Task: estimate the r²SCAN result for W_B in cubic BP (zero net charge, N↑ − N↓ = 1) (remark: rough, as its electronic state depends on the k-points).
Answer: interatomic separation r(W-P) for the 4 P atoms closest to W 2.24 angstrom